Compound  Symmetry  System  Method  Remark  Volume [Å³ per atom]
Mn7Pd  No. 225  (001) biaxial strain, ε = -1%  r2SCAN meta-GGA  doubtful  15